Simulation summary

Formula & Space group & Theory & Remark & Result \\
\hline
calcium niobium oxide (Ca4Nb2O9) & P-3c1 & r2SCAN & without LO-TO splitting & highest optical phonon frequency at Γ 763 1/cm \\
ordered Ga0.25Al0.75N & Pm & r2SCAN with independent particles and HSE06's gap, at 589 nm & - & birefringence at 589 nm (if below the direct band gap) 0.037; sub-direct-gap refractive index n(589 nm) 2.08 \\